{"compound": "trigonal K3NaP2O6F2", "space_group": "#164", "method": "r2SCAN+D3(BJ)", "calculated maximum bandgap in the neighbourhood of the Fermi energy [eV]": 5.534, "calculated energy separation between the highest filled and lowest empty states [eV]": 5.534}